Simulation summary

BaLa2Pt8Sr in Immm, keeping the BaSrLa2Au8 lattice | r2SCAN | mean distance to the nearest neighbour 2.943 Å | mean distance from the Pt site to its 3 nearest neighbours 2.763 Å
BaPdSiZn2 in I4mm, under +1.5% shear between [110] and [001] | r2SCAN | mean distance to the nearest neighbour 2.688 Å | shortest distance from Zn to its first shell of neighbours 2.551 Å | longest distance from Zn to its first shell of neighbours 2.673 Å